{"compound": "Mg4Zn3O7", "space_group": "R-3m", "system": "R-3m order with 43% unlike pairs", "method": "vdW-DF2", "remark": "doubtful: it includes the strain energy of another functional's geometry", "E − E(R3m ordering) [meV per atom]": -2.030}
{"compound": "monoclinic Nb1 S2 Se6 W3", "space_group": "Pm, no. 6", "method": "GFN1-xTB (tight binding)", "K0 [GPa]": 54}
{"compound": "trigonal S3 Se1 Ta1 W1", "space_group": "P3m1, no. 156", "method": "DFT-PBE", "electronic density of states near the Fermi level (within about 0.2 eV) [states/eV per atom]": 0.406}
{"compound": "Ga3P2Sb", "space_group": "P3m1", "system": "on the lattice of In3P2Sb", "method": "DFT (LDA)", "remark": "doubtful: the k-mesh, or the interpolation on it, may be too coarse", "Hill shear modulus [GPa]": 23.52, "VRH-averaged elastic modulus E [GPa]": 51.59, "c11 [GPa]": 51.85, "c12 [GPa]": 14.77, "polycrystalline Poisson's ratio ν (Hill average)": 0.097, "speed of sound (longitudinal, polycrystalline) [km/s]": 3.658}